First-principles data

Calculations on Y2LiSb4 in P-4m2 with GGA-PBEsol yield a bulk modulus B_0 of 60 GPa. Calculations on Be3HgTe4 in P-43m (+3% biaxial strain in the (110) plane) with r²SCAN yield a lowest Γ-point phonon frequency excluding acoustic modes (imaginary reported as negative) of 51.48 1/cm. With DFT-LDA, we obtain for CsLuO2 in P63/mmc (on the lattice of RbLuO2) a calculated minimum direct band gap of 2.771 eV. Calculations on AgCuCo2O4 in P-6m2 with r²SCAN yield a calculated energy gap of 0.88 eV. Calculations on Zr2ZnC in R-3m with HSE (remark: doubtful: it includes the strain energy of another functional's geometry) yield a formation energy of -0.67 eV atom⁻¹. With HSE, we obtain for CaCd5P4 in P-3m1 (on the lattice of CaMg5P4) a calculated energy gap of 0.62 eV. Calculations on ordered In1.5Al0.5Se3 in R3 (+0.75% biaxial strain in the (0001) plane) with SevenNet-0 (machine-learned potential) yield a strain energy E_s of 0.826 meV atom⁻¹ and a direction-averaged in-plane stress σ_ip (positive for tension) of 0.715 GPa. With r²SCAN, we obtain for Be2Al2Si2P5N in P1 (-3.6% uniaxial strain along [100]) (remark: without LO-TO splitting) a highest-frequency Γ mode without LO–TO splitting of 691 1/cm. Calculations on Ga3P2As in C222 (on the lattice of In3P2As) with GGA-PBEsol yield a calculated energy gap of 0.00 eV. With PET-OMat-S (machine-learned potential), we obtain for Ga2Al2P3As in R3m a mean atomic volume of 21.5 Å³ per atom. With GGA-PBEsol, we obtain for CsBeSb in P-6m2 an elastic-constant Debye temperature T_D of 227.3 K. Calculations on NaCd2GaSe2S2 in Fmm2 with GGA-PBEsol yield a mean atomic volume of 25.4 Å³ per atom. With GLLB-SC, we obtain for ordered Ge0.1Si0.9 in I-4 a calculated minimum direct band gap of 1.670 eV. With HSE, we obtain for Cd3ZnSe3Te in Cm (+0.75% uniaxial strain along [100]) a calculated energy gap of 1.30 eV. With HSE, we obtain for W2VMo in Fm-3m (on the lattice of Nb2VMo) (remark: without LO-TO splitting) a highest-frequency Γ mode without LO–TO splitting of 274 1/cm. With GGA-PBEsol, we obtain for Ni2CuAl4 in I4/mmm (on the lattice of Ni2CuZn4) a net spin moment of 0.00 μB per atom. With PET-MAD-S 1.6 (machine-learned potential), we obtain for AgCuZnSiSe4 in I-4 (remark: without LO-TO splitting) a highest-frequency Γ mode without LO–TO splitting of 391 1/cm. Calculations on CsZnTlF4 in I4mm with optB88-vdW yield a calculated energy gap of 4.24 eV. Calculations on HfSSe in P3m1 with r²SCAN+D3(BJ) yield a density ρ of 6.756 g/cm3, a mean nearest-neighbour (NN) spacing of 2.612 Å, an a of 3.588 Å, a cell length c of 25.52 Å and an average Hf-site bond length (6 nearest neighbors) of 2.623 Å. Calculations on SnGe3Si6 in Imm2 (-1.5% biaxial strain in the (100) plane) with r²SCAN yield a mean atomic volume of 21.6 Å³ per atom. With HSE, we obtain for CMo2 in P-3m1 (-1.5% biaxial strain in the (10-10) plane) a mean atomic volume of 12.0 Å³ per atom. Calculations on ZrRu2Sn in Fm-3m (+1% biaxial strain in the (001) plane, other dimensions held) with rev-vdW-DF2 yield a lowest Γ-point phonon frequency excluding acoustic modes (imaginary reported as negative) of 173.7 1/cm. With SOGGA, we obtain for In3PAsSb in Cm a formation energy of -0.07 eV atom⁻¹. Calculations on ordered LaPtI0.25Br0.75 in Cm with rVV10 (remark: doubtful) yield an orientationally averaged effective hole mass (harmonic average) of 0.784 mₑ. With HSE, we obtain for Cd3Mg4S6Se in R3m a calculated energy gap of 2.97 eV. With rev-vdW-DF2, we obtain for HfPdGa2 in P4/mmm a mean atomic volume of 16.5 Å³ per atom. Calculations on Cu3Pt in Pm-3m with r²SCAN+rVV10 yield a density of states within about 0.4 eV of the Fermi energy of 0.443 states/eV per atom. With PET-MAD-S 1.6 (machine-learned potential), we obtain for CdSc3Ag2 in P4/mmm a formation energy of -0.30 eV atom⁻¹. Calculations on Er2BiN2 in I4/mmm with GGA-PBEsol yield a mean atomic volume of 18.5 Å³ per atom. Calculations on La2YTl3S3TeSe2 in P1 with r²SCAN yield a density ρ of 6.104 g/cm3, a mean nearest-neighbour (NN) spacing of 2.956 Å, an a of 7.454 Å, a unit-cell parameter b of 7.455 Å, a cell length c of 8.090 Å and an average bond length from La to its 6 closest atoms of 2.995 Å. With HSE, we obtain for Ir2InPb in P4/mmm an elastic-constant Debye temperature T_D of 189.9 K. With GGA-PBEsol, we obtain for MnCo5Pd2 in I4/mmm (remark: without LO-TO splitting) a highest-frequency Γ mode without LO–TO splitting of 294 1/cm.